Calculated properties

[PBEsol] Mn₂Pt₃Al in P4mm: density = 13.79 g/cm³, mean distance to the nearest neighbour = 2.580 Å, lattice constant a = 3.265 Å, lattice constant c = 8.155 Å, mean distance from the Pt site to its 10 nearest neighbours = 2.698 Å
[BEEF-vdW] Ti₃Co₄ in I4/mmm: volume = 13.3 Å³/atom
[HSE06] Sc3Ga3WO12 in R3: density = 5.786 g/cm³, mean distance to the nearest neighbour = 1.925 Å, lattice constant a = 9.181 Å, lattice constant c = 8.491 Å, mean distance from the Ga site to its 6 nearest neighbours = 2.080 Å
[r²SCAN] Bi2O3 in P-421c, +1% uniaxial strain along [110], other dimensions held: energy relative to the unstrained cell = 0.204 meV/atom, uniaxial stress, positive in tension = 0.708 GPa
[r²SCAN] CoNi4Ru2Al4 in P3m1: density of states within about 0.4 eV of the Fermi level = 0.655 states/eV per atom, spin polarisation near the Fermi level = -28.78 %, largest spin moment on one atom = 1.165 μB
[WC] HgGeSe in P2₁/m: reflectance at 589 nm = 67.18 %, extinction coefficient at 589 nm = 4.880, refractive index at 193 nm = 0.940, extinction coefficient at 193 nm = 1.610
[LDA] FeRh4AuGa2 in P4/mmm, -3% biaxial strain in the (001) plane: energy relative to the unstrained cell = 13.27 meV/atom, mean in-plane stress, positive in tension = -5.816 GPa
[Stillinger-Weber (force field)] Hg₇S₅SeTe in R3m: bulk modulus = 61 GPa
[r2SCAN+SOC] La4Al3In in C2/m: formation energy = -0.51 eV/atom
[HSE06] Cs2AuBi in Cmcm: calculated band gap = 1.34 eV
[PBEsol] CaCoS₂O₈ in C2/m: largest spin moment on one atom = 2.609 μB
[PBEsol] Li4CaBi2 in R-3m: volume = 22.5 Å³/atom